DFT results

Compound; System; Functional; Remark; Log10 of the rate constant of the reaction from the adsorbed state in s⁻¹ (250 °C)
bare Cu(111); "reaction Hf(NMe2)4 → Hf(NMe2)3* + NMe2* (Hf(NMe2)4 = tetrakis(dimethylamido)hafnium) at a full inhibitor layer of butanoic acid (bound by nPrCOOH → C4H7O2* + ½ H2; 6.1 per nm²), 1.48 nm² cell, gas at 10 Pa"; transition-state theory on rev-vdW-DF2//r2SCAN+rVV10; "not checked against measurements; a lower path may exist; a structure isn't fully relaxed; from a constrained structure, not a true saddle; the inhibitors move aside, over an unknown barrier; with estimated vibrations"; -52.2
aminated monoclinic HfO2(001), with 3.8 bridging NH2 and 3.8 bridging OH per nm²; "reaction [C4H9S]* + HfCl4 → Cl* + [C4H9S]HfCl3 at a full inhibitor layer of butanethiol (bound by BuSH + NH2* → C4H9S* + NH3; 3.8 per nm²), 1.06 nm² cell, gas at 10 Pa"; transition-state theory on optB88-vdW//r2SCAN+rVV10; "not checked against measurements; from a constrained structure, not a true saddle; the constraint may raise the top; the slab has a lower form; with estimated vibrations"; 1.9